| compound | symmetry | system | theory | ²⁷Al nuclear quadrupole coupling constant (NQCC) [MHz] | Voronoi spin population of the atom [electrons] |
|---|---|---|---|---|---|
| alpha-Al2O3 | R-3c | C on Al's site, charge 0, spin 1/2, about C3 symmetry, nucleus: Al with 6 O at 1.83 to 1.97 Å, 2.95 Å from the atom with the most spin, mean of 3 alike | r2SCAN on HSE06 geometries | 5.39 | 0.003 |